Within harmonic transition-state theory on r²SCAN+rVV10//rev-vdW-DF2, N2H4* → 2 NH2* on PF3-precovered Rh(111) (3.0 PF3/nm²) (slab cell with a surface area of 1.01 nm²) (remark: the same calculation in rev-vdW-DF2 missed its lab check on clean surfaces' barriers; any barrier to entering the layer is left out; the slab's lower magnetic state isn't used) is found to have a log10 of the reaction probability per collision from the gas (300 °C, if the layer doesn't block it) of 0.0.
Within PBEsol on HSE06 geometries, Ge on Al's site next to Si on Al's site in wurtzite AlN (P63mc) (charge +1, spin 1/2, about Cs symmetry, nucleus: Al with 4 N at 1.88 to 1.90 Å, 6.21 Å from the atom with the most spin, mean of 2 alike) (remark: this charge is never the stable one) is found to have a quadrupole coupling eQVzz/h of ²⁷Al of 1.82 MHz and a net spin on the atom (in its Voronoi cell) of 0.003 electrons.
Substitutional Bi on the Ga site (Bi_Ga) in ordered Ga0.875Al0.125As (No. 216) (ordered alloy, Wyckoff position 4a, coordinated by 4 As at an average distance of 2.46 Å) was studied in r2SCAN meta-GGA, where its Bader charge of the Bi atom (defect charge +2) equals 0.60 e, its Bader charge of the Bi atom (defect charge +1) equals 0.64 e and its Bader charge of the Bi atom (defect charge 0) equals 0.68 e.
Within r2SCAN meta-GGA, substitutional Ge on the Al site complexed with substitutional C on the O site (Ge_Al–C_O) in α-Al2O3 (No. 167) (charge +1, C1 symmetry, local vibrational mode: the only one) (remark: its lab check passed, but had no case like this; may lie within the host's longitudinal optical band) is found to have an isotope shift of the harmonic wavenumber (¹³C in place of ¹²C at the defect's C) of -29.3 cm-1.
Within r²SCAN ΔSCF on HSE06 geometries, a Si atom (bonded to 1 F at 1.62 Å and 3 Si at 2.34 to 2.37 Å; bonded to the added F; 1.0 Å into the Si0.75Ge0.25 from the interface) at a Si dangling bond (backed by three Si, a centre of the Pb family) with added F (charge 0; 0.3 Å into the Si0.75Ge0.25 from the interface) in a stack of SiO2/Si0.75Ge0.25(110) strained to Si (remark: atoms' shifts narrowly missed their lab check; one small model of the interface; the frozen core made Si's shifts 12% too large in test molecules) is found to have a core-level Si 2p binding-energy shift (relative to the mean line inside the Si0.75Ge0.25 without the defect) of 0.98 eV.
A C atom (in C2H3O2; bonded to 3 H and C) of reacted acetic acid (split into C2H3O2 (on In) and H (on O)) on surface-hydroxylated bixbyite-structured In2O3(111) bearing 3.4 bridge-bonded OH per nm² (θ = 0.56 nm⁻²) was studied in PBEsol ΔSCF on r²SCAN+rVV10 geometries (remark: other products may be lower), where its core-level C 1s binding energy (from the vacuum level of the adsorbate-free surface, calibrated to one measured line) equals 289.96 eV.
An O vacancy complexed with substitutional Li on the Ga site (V_O–Li_Ga) in beta-Ga2O3 (No. 12) (charge +2, spin 1, on the Ga site with 4 O at a mean 1.84 Å and the O site with 3 Ga at a mean 1.91 Å, about Cs symmetry, nucleus: Ga with 6 O at 1.92 to 2.06 Å, 2.02 Å from the atom with the most spin, mean of 2 alike) was studied in PBEsol on HSE06 geometries (remark: the sign means little, as η is near 1), where its quadrupole coupling eQVzz/h of ⁶⁹Ga equals 10.9 MHz.
Within r²SCAN+rVV10, monoclinic (P21/c) HfO2 with Li on 6.25% of the cation sites and compensating vacancies on 4.69% of the O sites (stress-free, one quasi-random Hf30Li2O61 cell) is found to have a mean Bader charge of Li of 0.91 e, a mean Bader charge of Hf of 2.71 e and a mean Bader charge of O of -1.36 e.
Within r2SCAN meta-GGA, an O atom (bonded to 2 In and 2 Zn; 2.98 Å from the defect) at an O vacancy (charge +2; the missing O was bonded to 2 In and 2 Zn; nearest metals Zn at 2.2 Å, In at 2.5 Å, Zn at 2.6 Å, In at 2.7 Å and Zn at 3.6 Å) in amorphous 3:1:1 indium-gallium-zinc oxide (remark: such values missed their lab check; a learned potential made the glass) is found to have a quadrupole coupling C_Q of ¹⁷O of 3.29 MHz and a field-gradient asymmetry η of 0.13.
gaseous SbCl2(OiPr) (name: dichloro(isopropoxo)antimony) was studied in ωB97M-V without VV10//ωB97X-D3(BJ), where its dipole moment equals 1.56 D.
Ia-3 In2O3 with 9.5×10²⁰ Br atoms/cm³ occupying 2.08% of the O positions (neutral dopants arranged periodically, fixed undoped r2SCAN cell, without spin-orbit interaction) was studied in LAK on r²SCAN geometries (remark: not checked against measurements), where its dopant scattering potential for electrons (rms matrix element times cell volume, between states 0.62 Å⁻¹ apart and 1.21 eV from the band edge) equals 22 eV Å³.
Vacancy-trapped sulfur in Co (No. 225) (ferromagnetic, S with 12 Co neighbors) was studied in RPBE (remark: rough, from a coarse k-mesh), where its relaxation volume equals 1.0 Å³.